## lanthanum diarsenide in Cmce
r²SCAN+rVV10 results
⟨ε2^inter⟩ (800–2500 nm): 15

## Ca2Ir5Si2Sn in P4/mbm
r²SCAN results
⟨ε2^inter⟩ (800–2500 nm): 41

## Ca2Rh2CuSi3 in Amm2
r²SCAN results
⟨ε2^inter⟩ (800–2500 nm): 30

## V2Co3B2 in Cmmm
r²SCAN results
⟨ε2^inter⟩ (800–2500 nm): 44